crystal, symmetry, method, computed band gap [eV]
Mn4CP, I422, PBEsol+DMFT, 0.00